DFT results

At the BEEF-vdW on rev-vdW-DF2 geometries level, an ordered monolayer of the thiol C6H5F9S (R-SH → RS* + H*, R = 1H,1H,2H,2H-perfluorohexyl, H* on a surface anion) on bare AlN(10-10) (remark: this kind of calculation missed its lab check) shows a grafting density σ with minimum energy per molecule (σ = 2.16, 2.59 or 3.24) of 3.24 molecules/nm².